Calculated properties

wurtzite ZnO in P63mc, Na on Zn's site next to a vacancy of O, charge 0, spin 1/2, about Cs symmetry, nucleus: Na with 3 O at 2.16 to 2.18 Å, part of the defect, 3.27 Å from the atom with the most spin by DFT-HSE06 (remark: this charge is never the stable one; the isotropic part lacks core polarization) → principal ²³Na hyperfine value (smallest in size) 42.6 MHz, principal ²³Na hyperfine value (middle in size) 42.7 MHz, principal ²³Na hyperfine value (largest in size) 58.6 MHz